Computed values

Nb2MoReS8 [Imm2], Cl substituting for S (site 3 of 4), 1 in 16
functional: rVV10
remark: doubtful: the average over energy may be far from the value at the Fermi level itself, and can even change the other way
mean density of states in a window of roughly ±0.4 eV centred on EF: 0.486 states/eV per atom

ordered Hf0.5Zr0.5Cu3 [Pmm2], neutral zirconium monovacancy, 32 atoms/cell
functional: HSE06 hybrid DFT
mean density of states in a window of roughly ±0.4 eV centred on EF: 0.391 states/eV per atom

Nb2CSe2 [R-3m]
functional: DFT-LDA
remark: doubtful: it includes the strain energy of another functional's geometry
E_form: -0.85 eV atom⁻¹

Al3Zn [C2/m], (010) surface, 7.0 Å thick film
functional: DFT (PBEsol)
average nearest-neighbour interatomic distance: 2.714 angstrom
extent of the slab's atomic coordinates along the surface normal: 5.523 angstrom
shortest nearest-neighbor distance: 2.642 angstrom